r²SCAN+SOC gives a neutral gallium antisite on the germanium site (Ga_Ge) (site 2 of 3) in La2Zn3GaGe4 (space group P-4m2) (30-atom cell) a DOS within ~0.4 eV of EF of 0.305 states/eV per atom.

GGA-PBEsol predicts that ThCuPO(101) surface (space group P4/nmm) (10.5 Å film) has a surface formation energy of 1.45 J m-2.

HSE predicts that the (010) surface of In2Al3P4Sb (space group Cm) (4.1 Å film) has a calculated Eg (direct) of 2.669 eV.

SevenNet-0 (machine-learned potential) predicts that the neutral sodium vacancy (V_Na) (site 3 of 3) in Na3LuCl6 (space group R3) (30-atom cell, from the pure elements) has a defect formation energy of 2.95 eV.

HSE gives the neutral bismuth self-interstitial (Bi_i) in In10Sn4Bi (space group I4/m) (30-atom cell) a DOS within ~0.4 eV of EF of 0.426 states/eV per atom.

MVS gives IrAg2Zn8(001) surface (space group Immm) (17.0 Å film) a work function Φ of 4.00 eV.

HSE gives the (100) surface of AlB2P2As (space group I-4m2) (8.6 Å film) a calculated Eg of 0.00 eV.

HSE predicts that a film with its surfaces parallel to the (110) planes of GdCu (about 12 Å thick, with In for the outermost Cu) has a work function Φ of 3.49 eV.